With DFT (r2SCAN), we obtain for CuZn(CN)3 in Ima2 a volume of 23.5 Å³ per atom.
Calculations on rhombohedral GeSbTe3 in R-3, #148 with r2SCAN+D4 yield a density-of-states mass of the electrons of 0.13 mₑ, an electrons' least distance to the next band, among the states near their edge of 0.82 eV, an electron mass in the lightest direction of 0.10 mₑ, an electron mass in the heaviest direction of 0.27 mₑ, an electrons' distance to the next band at their edge of 0.92 eV and a density-of-states mass of the holes of 2.01 mₑ.
With DFT (r2SCAN), we obtain for NbO2(OCN) in Cm (remark: without LO-TO splitting) a highest zone-center phonon of 2279 cm⁻¹.
Calculations on cubic VSi in P213, #198 with DFT (r2SCAN) yield a density of 5.02 g/cm³, an energy above competing phases of 104 meV/atom, a cohesive energy of 5.12 eV/atom and a states at Fermi level of 0.42 per eV per atom.